DFT results

crystal & symmetry & system & functional & result \\
\hline
TaW7 & C2/m & -0.75% biaxial strain in the (001) plane & BLYP & DOS near EF (about ±0.2 eV) 0.419 states/eV per atom \\
SnSi7Ge8 & Cm, monoclinic & - & MACE-MPA-0 (machine-learned potential) & Hill shear modulus 37.35 GPa; isotropic Young's modulus in the Voigt–Reuss–Hill (VRH) scheme 95.27 GPa; isotropic Poisson ratio (VRH) 0.275; Vickers hardness predicted by an empirical model 5.640 GPa; longitudinal acoustic velocity (polycrystalline average) 5.397 km/s; aggregate shear-wave velocity VS 3.005 km/s \\
vacancy-ordered double perovskite rubidium hexabromostannate & Fm-3m, cubic & - & RPBE & mean atomic volume 42.4 Å3/atom \\
Al4Ti3Nb & P4/mmm, tetragonal & - & PET-OMAD-S (machine-learned potential) & bulk modulus B0 113 GPa \\
hafnium pentatelluride (HfTe5) & - & two-dimensional structure & LAK & theoretical VBM–CBM gap 0.00 eV \\
Al4Sr & I4/mmm, tetragonal & +1.6% biaxial strain in the (100) plane, other dimensions held & LDA & min. optical phonon freq. at Γ (imag. as negative) 54.85 cm^-1 \\
Ti8CN3 & P2/m, monoclinic & +4.5% uniaxial strain along [010] & r²SCAN & d_max from C to its first coordination shell 2.138 angstrom; average Poisson strain -0.926 % \\
Hf3ZrO8 & P-4m2 & - & LDA & mean atomic volume 10.6 Å3/atom \\